Computed values

MS0 gives substitutional lead on the gallium site (site 2 of 5) in ordered In₀.₃₇₅Ga₀.₆₂₅As₀.₈₇₅Sb₀.₁₂₅ (P1, No. 1) (1 in every 10 substituted) (remark: doubtful: it includes the strain energy of another functional's geometry) an energy of substitution of 1.31 eV. PBEsol predicts that a neutral vacancy on the yttrium sublattice in BaYCuNiO₅ (P4mm, No. 99) (36-site supercell) has a mean density of states in a window of roughly ±0.4 eV centred on EF of 0.481 states/eV per atom. r2SCAN gives Si substituting for B (site 2 of 2) in LiZnBO3 (P-1) (1 in 8) a cell length a of 5.095 Å, a b-axis length of 6.233 Å, a lattice parameter c of 8.105 Å, a mean dopant-site bond length (CN = 3) of 1.613 Å and a ΔV_atom/V_atom of 5.150 %. r2SCAN gives MnFe₃Co (Imm2, No. 44) a mean density of states in a window of roughly ±0.2 eV centred on EF of 0.860 states/eV per atom, a DOS spin polarization near EF of -38.40 % and a largest atomic spin magnetic moment of 3.002 μ_B. r2SCAN gives substitutional chlorine on the fluorine site (next to 6 F and 3 La) in tysonite lanthanum trifluoride (P3̄c1, No. 165) (1 in every 54 substituted) an energy of substitution of 3.14 eV. PET-OMAD-S (machine-learned potential) predicts that Sc2PdSi2 (P4/mbm) has a ΔEf of -1.03 eV per atom. r2SCAN gives a (001)-oriented surface of Zr₆NbRh₅ (Immm, No. 71) (t_film = 20.6 Å) a mean density of states in a window of roughly ±0.2 eV centred on EF of 0.670 states/eV per atom. PBEsol predicts that substitutional chlorine on the phosphorus site (site 3 of 8) in ordered Ta₀.₅Nb₀.₅MoP₂ (P3m1, No. 156) (4.17% Cl substitution) has a mean density of states in a window of roughly ±0.4 eV centred on EF of 0.444 states/eV per atom. r2SCAN gives BaSr3S4 (P63/mmc) a V/N of 29.0 A^3/atom. PBEsol predicts that a (101)-oriented surface of EuZnSbF (P4/nmm, No. 129) (t_film = 7.7 Å) has an E_surf of 0.59 J m-2. r2SCAN gives a (100)-oriented surface of La₃Fe₂B₂N₃ (I4/mmm, No. 139) (t_film = 5.5 Å) a vacuum work function of 2.80 eV. HSE06 predicts that a (100)-oriented surface of Li₃UO₄ (I4/mmm, No. 139) (t_film = 8.9 Å) has a largest atomic spin magnetic moment of 1.081 μ_B. r2SCAN gives a thin film exposing the (0001) face of MgGa₂ (with a thickness of about 10 Å) a vacuum work function of 4.59 eV. SCAN0 predicts that ordered Mg₀.₇₅Zn₀.₂₅Se (P4̄3m, No. 215) has a calculated widest band gap in the vicinity of the Fermi level of 4.169 eV and a calculated HOMO-LUMO gap of 4.169 eV. r2SCAN gives a (110)-oriented surface of V₂Al₃ (P4₁32, No. 213) (t_film = 9.4 Å) a mean density of states in a window of roughly ±0.2 eV centred on EF of 0.680 states/eV per atom. r2SCAN predicts that a (001)-oriented surface of rock-salt zirconium mononitride (Fm3̄m, No. 225) (t_film = 11.4 Å) has an E_surf of 1.56 J m-2. rVV10 gives an atomically thin sheet of ThBrCl (P2₁/m, No. 11) (number of layers: 1) a ΔEf of -1.79 eV per atom. r2SCAN+D4 predicts that substitutional gallium on the zinc site (next to 4 S) in ordered Mg₀.₅Zn₀.₅S₀.₇₅Se₀.₂₅ (R3m, No. 160) (1 in every 8 substituted) has an energy of substitution of 1.69 eV. r2SCAN0 gives substitutional chromium on the sulfur site (site 2 of 3) in hafnium trisulfide (HfS₃) (P2₁/m, No. 11) (1 in every 24 substituted) a net spin magnetisation per cell of 4 μ_B and a largest atomic spin magnetic moment of 3.712 μ_B. PBEsol gives a (001)-oriented surface of RhSbS (P2₁3, No. 198) (t_film = 12.0 Å) an EA of 4.62 eV. r2SCAN gives a neutral Rh-on-S antisite (site 2 of 4) in kingstonite (Rh3S4) (C2/m) (42-atom cell, S-rich) a ΔEf of 5.13 eV. HSE06 gives a (110)-oriented surface of LiTlSe₂ (I4̄2d, No. 122) (t_film = 10.5 Å) an E_vac − E_VBM of 6.49 eV. r2SCAN predicts that a (001)-oriented surface of SnZnO₂ (P1̄, No. 2) (t_film = 4.4 Å) (remark: doubtful: it includes the strain energy of another functional's geometry) has an E_surf of 0.32 J m-2. HSE06+D3(BJ) predicts that TaV2SnS8 (P2/m) has a mean density of states in a window of roughly ±0.4 eV centred on EF of 0.169 states/eV per atom, a DOS spin polarization near EF of 67.74 % and a largest atomic spin magnetic moment of 1.760 μ_B.